When La2Si2Te [R-3m] (with the lattice vectors of La2Ge2Te) is calculated with DFT (PBEsol), the density of states within about 0.2 eV of the Fermi level is 0.407 states/eV per atom, the Drude plasma energy (mean over directions) is 3.716 eV, the Drude plasma energy (in the basal plane) is 4.445 eV, the Drude plasma energy (along c) is 1.386 eV, the resistivity times mean free path, ρλ (mean over directions) is 21.03 10⁻¹⁶ Ω m² and the resistivity times mean free path, ρλ (in the basal plane) is 15.01 10⁻¹⁶ Ω m².

When LaPdCu2 [R3m] is calculated with r2SCAN+rVV10, the density of states within about 0.2 eV of the Fermi level is 0.474 states/eV per atom and the mean Fermi velocity is 4.444 10⁵ m/s.

We ran DFT-LDA on MgAg4Sn [F-43m] (with the lattice vectors of MgCu4Sn) and found that its density of states within about 0.2 eV of the Fermi level is 0.124 states/eV per atom.

When TaNb2S2Se4 [P3m1] (on the lattice of TaPt2S2Se4) is calculated with optB88-vdW, the density of states within about 0.2 eV of the Fermi level is 0.792 states/eV per atom.